[DFT (r2SCAN)] V₅W₄Cr intermetallic [P4/mmm]: magnetization M = 0.04 μ_B/atom
[r2SCAN+U] YCrUO6 [P-31c]: magnetization M = 0.00 μ_B/atom
[DFT (r2SCAN)] calcium manganese cobalt silicide (CaMnCoSi₂) [I4̄m2]: magnetization M = 0.49 μ_B/atom
[DFT (r2SCAN)] potassium palladium uranium sulfide (K₂Pd₂US₄) [C2/m]: magnetization M = 0.00 μ_B/atom